First-principles data

## 3C-SiC, interstitial silver (Agᵢ) diffusion, path: the lowest for long-range travel, charge +1
HSE results
remark: a rival form or path lies close; not checked against measurements
lowest eigenvalue of the saddle-point elastic dipole tensor relative to the orientation-averaged ground state (positive for lattice expansion): -12.6 eV
ΔP2 (ΔP1 ≤ ΔP2 ≤ ΔP3), principal values of the saddle-point elastic dipole minus the orientation-averaged ground-state dipole, positive = expansive: -4.9 eV
highest principal value of the activation elastic dipole tensor (saddle point minus orientation-averaged ground state, positive for expansion): 21.0 eV

## monoclinic HfO2 (P21/c), Br migration by the interstitial mechanism, path: the lowest for long-range travel within one plane, charge +1
HSE results
remark: a rival form or path lies close; not checked against measurements
lowest eigenvalue of the saddle-point elastic dipole tensor relative to the orientation-averaged ground state (positive for lattice expansion): -7.4 eV
ΔP2 (ΔP1 ≤ ΔP2 ≤ ΔP3), principal values of the saddle-point elastic dipole minus the orientation-averaged ground-state dipole, positive = expansive: 11.8 eV
highest principal value of the activation elastic dipole tensor (saddle point minus orientation-averaged ground state, positive for expansion): 26.4 eV

## zinc-blende Si₀.₅Ge₀.₅ (F4̄3m), interstitial manganese (Mnᵢ) diffusion, an ordered alloy, path: the lowest for long-range travel, charge +1
HSE results
remark: not checked against measurements
lowest eigenvalue of the saddle-point elastic dipole tensor relative to the orientation-averaged ground state (positive for lattice expansion): 0.6 eV
ΔP2 (ΔP1 ≤ ΔP2 ≤ ΔP3), principal values of the saddle-point elastic dipole minus the orientation-averaged ground-state dipole, positive = expansive: 1.9 eV
highest principal value of the activation elastic dipole tensor (saddle point minus orientation-averaged ground state, positive for expansion): 6.7 eV

## Si, interstitial tungsten (Wᵢ) diffusion, path: the lowest for long-range travel, charge 0
r²SCAN results
remark: a change of spin could lower the barrier; this method missed its lab check
lowest eigenvalue of the saddle-point elastic dipole tensor relative to the orientation-averaged ground state (positive for lattice expansion): 5.9 eV
ΔP2 (ΔP1 ≤ ΔP2 ≤ ΔP3), principal values of the saddle-point elastic dipole minus the orientation-averaged ground-state dipole, positive = expansive: 10.6 eV
highest principal value of the activation elastic dipole tensor (saddle point minus orientation-averaged ground state, positive for expansion): 12.9 eV

## HfSiO4 (I41/amd), La migration by the interstitial mechanism, path: the lowest for long-range travel along one line, charge +3
r²SCAN results
remark: not checked against measurements
lowest eigenvalue of the saddle-point elastic dipole tensor relative to the orientation-averaged ground state (positive for lattice expansion): -26.7 eV
ΔP2 (ΔP1 ≤ ΔP2 ≤ ΔP3), principal values of the saddle-point elastic dipole minus the orientation-averaged ground-state dipole, positive = expansive: 10.5 eV
highest principal value of the activation elastic dipole tensor (saddle point minus orientation-averaged ground state, positive for expansion): 22.1 eV

## MgO, interstitial boron (Bᵢ) diffusion, path: the lowest for long-range travel, charge -1
GGA-PBEsol results
remark: the supercell may bias an open shell's anisotropy; not checked against measurements
lowest eigenvalue of the saddle-point elastic dipole tensor relative to the orientation-averaged ground state (positive for lattice expansion): -8.2 eV
ΔP2 (ΔP1 ≤ ΔP2 ≤ ΔP3), principal values of the saddle-point elastic dipole minus the orientation-averaged ground-state dipole, positive = expansive: 1.4 eV
highest principal value of the activation elastic dipole tensor (saddle point minus orientation-averaged ground state, positive for expansion): 14.2 eV

## ordered Hf₀.₅Zr₀.₅O₂ (Pc), interstitial copper (Cuᵢ) diffusion, an ordered alloy, path: the lowest for long-range travel along one line, charge +1
GGA-PBEsol results
remark: a rival form or path lies close; not checked against measurements
lowest eigenvalue of the saddle-point elastic dipole tensor relative to the orientation-averaged ground state (positive for lattice expansion): -2.7 eV
ΔP2 (ΔP1 ≤ ΔP2 ≤ ΔP3), principal values of the saddle-point elastic dipole minus the orientation-averaged ground-state dipole, positive = expansive: 1.5 eV
highest principal value of the activation elastic dipole tensor (saddle point minus orientation-averaged ground state, positive for expansion): 11.1 eV

## AlAs, interstitial chlorine (Clᵢ) diffusion, path: the lowest for long-range travel, charge +1
GGA-PBEsol results
remark: not checked against measurements
lowest eigenvalue of the saddle-point elastic dipole tensor relative to the orientation-averaged ground state (positive for lattice expansion): 0.3 eV
ΔP2 (ΔP1 ≤ ΔP2 ≤ ΔP3), principal values of the saddle-point elastic dipole minus the orientation-averaged ground-state dipole, positive = expansive: 0.5 eV
highest principal value of the activation elastic dipole tensor (saddle point minus orientation-averaged ground state, positive for expansion): 3.7 eV

## sapphire (Al₂O₃), migration of the C_O–V_O pair, path: the lowest for long-range travel, charge 0
r²SCAN results
remark: a rival form or path lies close; not checked against measurements
lowest eigenvalue of the saddle-point elastic dipole tensor relative to the orientation-averaged ground state (positive for lattice expansion): -15.4 eV
ΔP2 (ΔP1 ≤ ΔP2 ≤ ΔP3), principal values of the saddle-point elastic dipole minus the orientation-averaged ground-state dipole, positive = expansive: 8.9 eV
highest principal value of the activation elastic dipole tensor (saddle point minus orientation-averaged ground state, positive for expansion): 27.9 eV

## monoclinic Ga₂O₃, interstitial platinum (Ptᵢ) diffusion, path: the lowest for long-range travel along one line, charge +2
GGA-PBEsol results
remark: a rival form or path lies close; not checked against measurements
lowest eigenvalue of the saddle-point elastic dipole tensor relative to the orientation-averaged ground state (positive for lattice expansion): -8.2 eV
ΔP2 (ΔP1 ≤ ΔP2 ≤ ΔP3), principal values of the saddle-point elastic dipole minus the orientation-averaged ground-state dipole, positive = expansive: 2.6 eV
highest principal value of the activation elastic dipole tensor (saddle point minus orientation-averaged ground state, positive for expansion): 6.9 eV

## rutile GeO₂ (P4₂/mnm), interstitial silicon (Siᵢ) diffusion, path: the lowest for long-range travel along one line, charge +4
r²SCAN results
remark: not checked against measurements
lowest eigenvalue of the saddle-point elastic dipole tensor relative to the orientation-averaged ground state (positive for lattice expansion): -1.2 eV
ΔP2 (ΔP1 ≤ ΔP2 ≤ ΔP3), principal values of the saddle-point elastic dipole minus the orientation-averaged ground-state dipole, positive = expansive: -1.2 eV
highest principal value of the activation elastic dipole tensor (saddle point minus orientation-averaged ground state, positive for expansion): 0.8 eV

## CuAu-I ordered InGaAs2 (P-4m2), Hf migration by the interstitial mechanism, an ordered alloy, path: the lowest for long-range travel within one plane, charge +2
r²SCAN results
remark: a rival form or path lies close; not checked against measurements
lowest eigenvalue of the saddle-point elastic dipole tensor relative to the orientation-averaged ground state (positive for lattice expansion): -6.2 eV
ΔP2 (ΔP1 ≤ ΔP2 ≤ ΔP3), principal values of the saddle-point elastic dipole minus the orientation-averaged ground-state dipole, positive = expansive: -2.8 eV
highest principal value of the activation elastic dipole tensor (saddle point minus orientation-averaged ground state, positive for expansion): -0.1 eV

## MnP-type NiSi (Pnma), interstitial boron (Bᵢ) diffusion, path: the lowest for long-range travel along one line
r²SCAN results
remark: a rival form or path lies close; not checked against measurements
lowest eigenvalue of the saddle-point elastic dipole tensor relative to the orientation-averaged ground state (positive for lattice expansion): -4.5 eV
ΔP2 (ΔP1 ≤ ΔP2 ≤ ΔP3), principal values of the saddle-point elastic dipole minus the orientation-averaged ground-state dipole, positive = expansive: 5.0 eV
highest principal value of the activation elastic dipole tensor (saddle point minus orientation-averaged ground state, positive for expansion): 13.3 eV

## GaN, interstitial zinc (Znᵢ) diffusion, path: the lowest for long-range travel within one plane, charge +2
GGA-PBEsol results
remark: a rival form or path lies close; not checked against measurements
lowest eigenvalue of the saddle-point elastic dipole tensor relative to the orientation-averaged ground state (positive for lattice expansion): -0.1 eV
ΔP2 (ΔP1 ≤ ΔP2 ≤ ΔP3), principal values of the saddle-point elastic dipole minus the orientation-averaged ground-state dipole, positive = expansive: 4.2 eV
highest principal value of the activation elastic dipole tensor (saddle point minus orientation-averaged ground state, positive for expansion): 9.6 eV

## C (Fd-3m), Br migration by the interstitial mechanism, path: the lowest for long-range travel, charge -1
r²SCAN results
remark: depends on the cell's size; this method missed its lab check
lowest eigenvalue of the saddle-point elastic dipole tensor relative to the orientation-averaged ground state (positive for lattice expansion): -40.2 eV
ΔP2 (ΔP1 ≤ ΔP2 ≤ ΔP3), principal values of the saddle-point elastic dipole minus the orientation-averaged ground-state dipole, positive = expansive: 0.9 eV
highest principal value of the activation elastic dipole tensor (saddle point minus orientation-averaged ground state, positive for expansion): 26.4 eV

## A-type La₂O₃, migration of the Sn_La–V_La pair, path: the lowest for long-range travel within one plane, charge -2
HSE results
remark: a rival form or path lies close; depends on the cell's size; not checked against measurements
lowest eigenvalue of the saddle-point elastic dipole tensor relative to the orientation-averaged ground state (positive for lattice expansion): 2.7 eV
ΔP2 (ΔP1 ≤ ΔP2 ≤ ΔP3), principal values of the saddle-point elastic dipole minus the orientation-averaged ground-state dipole, positive = expansive: 12.1 eV
highest principal value of the activation elastic dipole tensor (saddle point minus orientation-averaged ground state, positive for expansion): 19.5 eV

## ZnO, migration of the Cu_Zn–V_Zn pair, path: the lowest for long-range travel within one plane, charge -2
GGA-PBEsol results
remark: a rival form or path lies close; the supercell may bias an open shell's anisotropy; not checked against measurements
lowest eigenvalue of the saddle-point elastic dipole tensor relative to the orientation-averaged ground state (positive for lattice expansion): -10.8 eV
ΔP2 (ΔP1 ≤ ΔP2 ≤ ΔP3), principal values of the saddle-point elastic dipole minus the orientation-averaged ground-state dipole, positive = expansive: -4.6 eV
highest principal value of the activation elastic dipole tensor (saddle point minus orientation-averaged ground state, positive for expansion): -0.8 eV

## ZnGaInO₄ (P2/m), interstitial germanium (Geᵢ) diffusion, with its cations ordered, path: the lowest for long-range travel along one line, charge +2
r²SCAN results
remark: a rival form or path lies close; not checked against measurements
lowest eigenvalue of the saddle-point elastic dipole tensor relative to the orientation-averaged ground state (positive for lattice expansion): -0.8 eV
ΔP2 (ΔP1 ≤ ΔP2 ≤ ΔP3), principal values of the saddle-point elastic dipole minus the orientation-averaged ground-state dipole, positive = expansive: 2.5 eV
highest principal value of the activation elastic dipole tensor (saddle point minus orientation-averaged ground state, positive for expansion): 6.7 eV

## Ge, interstitial tin (Snᵢ) diffusion, path: the lowest for long-range travel, charge +2
HSE results
remark: a rival form or path lies close; the same calculation in r2SCAN missed its lab check
lowest eigenvalue of the saddle-point elastic dipole tensor relative to the orientation-averaged ground state (positive for lattice expansion): -2.2 eV
ΔP2 (ΔP1 ≤ ΔP2 ≤ ΔP3), principal values of the saddle-point elastic dipole minus the orientation-averaged ground-state dipole, positive = expansive: -2.2 eV
highest principal value of the activation elastic dipole tensor (saddle point minus orientation-averaged ground state, positive for expansion): 3.5 eV

## α-quartz SiO2 (P3221), S migration by the interstitial mechanism, path: the lowest for long-range travel along one line, charge 0
GGA-PBEsol results
remark: a rival form or path lies close; not checked against measurements
lowest eigenvalue of the saddle-point elastic dipole tensor relative to the orientation-averaged ground state (positive for lattice expansion): -4.2 eV
ΔP2 (ΔP1 ≤ ΔP2 ≤ ΔP3), principal values of the saddle-point elastic dipole minus the orientation-averaged ground-state dipole, positive = expansive: -2.0 eV
highest principal value of the activation elastic dipole tensor (saddle point minus orientation-averaged ground state, positive for expansion): 0.6 eV

## W, interstitial carbon (Cᵢ) diffusion, path: the lowest for long-range travel
RPBE results
remark: the same calculation in PBEsol missed its lab check
lowest eigenvalue of the saddle-point elastic dipole tensor relative to the orientation-averaged ground state (positive for lattice expansion): -7.2 eV
ΔP2 (ΔP1 ≤ ΔP2 ≤ ΔP3), principal values of the saddle-point elastic dipole minus the orientation-averaged ground-state dipole, positive = expansive: 7.5 eV
highest principal value of the activation elastic dipole tensor (saddle point minus orientation-averaged ground state, positive for expansion): 7.5 eV

## InP, interstitial sodium (Naᵢ) diffusion, path: the lowest for long-range travel, charge +1
HSE results
remark: the same calculation in r2SCAN missed its lab check
lowest eigenvalue of the saddle-point elastic dipole tensor relative to the orientation-averaged ground state (positive for lattice expansion): -3.1 eV
ΔP2 (ΔP1 ≤ ΔP2 ≤ ΔP3), principal values of the saddle-point elastic dipole minus the orientation-averaged ground-state dipole, positive = expansive: 3.5 eV
highest principal value of the activation elastic dipole tensor (saddle point minus orientation-averaged ground state, positive for expansion): 3.5 eV

## beta-Si₃N₄ (P6₃/m), interstitial hydrogen (Hᵢ) diffusion, path: the lowest for long-range travel along one line, charge +1
GGA-PBEsol results
remark: not checked against measurements
lowest eigenvalue of the saddle-point elastic dipole tensor relative to the orientation-averaged ground state (positive for lattice expansion): -8.1 eV
ΔP2 (ΔP1 ≤ ΔP2 ≤ ΔP3), principal values of the saddle-point elastic dipole minus the orientation-averaged ground-state dipole, positive = expansive: -1.8 eV
highest principal value of the activation elastic dipole tensor (saddle point minus orientation-averaged ground state, positive for expansion): 6.3 eV

## cubic Y₂O₃ (Ia3̄), migration of the Cl_O–V_O pair, path: the lowest for long-range travel, charge +3
r²SCAN results
remark: a rival form or path lies close; not checked against measurements
lowest eigenvalue of the saddle-point elastic dipole tensor relative to the orientation-averaged ground state (positive for lattice expansion): -1.3 eV
ΔP2 (ΔP1 ≤ ΔP2 ≤ ΔP3), principal values of the saddle-point elastic dipole minus the orientation-averaged ground-state dipole, positive = expansive: 3.8 eV
highest principal value of the activation elastic dipole tensor (saddle point minus orientation-averaged ground state, positive for expansion): 12.6 eV